First-principles data

TiMnRhSn in F-43m by DFT-HSE06 → lowest optical phonon at the zone centre (negative if imaginary) 216.7 cm⁻¹
CaAuO2 in C2/m by DFT-PBEsol → lowest optical phonon at the zone centre (negative if imaginary) 76.14 cm⁻¹, mean electronic relative permittivity 7.963, mean lattice thermal conductivity at 300 K 5.823 W/(m K), mean lattice thermal conductivity at 300 K with a single isotope of each element 5.846 W/(m K), long-wavelength refractive index (mean over directions) 2.822